* TiMn4Mo5 [P4/mmm]: PBEsol total magnetic moment per atom 0.13 μB/atom
* BFe<sub>3</sub> [No. 121], +3% biaxial strain in the (001) plane, other dimensions held: HISS total magnetic moment per atom 2.04 μB/atom